Simulation summary

fluorinated monoclinic HfO₂(1̄11) surface (18.3 F/nm²), surface Hf atom (bonded to 5 F and 2 O, and to O of the adsorbate; 1.0 Å below the adsorbate-free surface's top heavy atom) beside intact adsorbed SiMe3(OMe), coverage 0.76 per nm²
functional: r2SCAN on r2SCAN+rVV10 geometries
remark: the surface is metastable, as it has a lower form; a bond of the surface opens; less sure, as electrons probably drifted into a level that the hole pulls down
Q_Bader of Hf (final state, incl. core-hole charge): 2.96 e